First-principles data

| Crystal | Symmetry | Method | Result |
|---|---|---|---|
| Cs2HgTiCl6 | Fm-3m | r2SCAN+rVV10 | magnetic moment 0.00 μB per atom |
| Cu2Al2Si3P7 | #5 | r2SCAN | formation energy -0.38 eV per atom |
| MgPd2Cd | P4/mmm | r2SCAN | volume 16.3 Å³ per atom |
| Rb2ZnS2 | #72 | r2SCAN+rVV10, with polar phonons by Feynman's polaron | mass of the electrons' large polaron 0.394 mₑ |